First-principles data

Compound; Space group; Method; Result
Y2NiCu; Amm2; r2SCAN meta-GGA; "real part of the dielectric constant at a wavelength of 633 nm -4.5; ε2 at 633 nm 16"
Rb3CdBr5; I4/mcm; r2SCAN+rVV10; heat of formation -1.68 eV/atom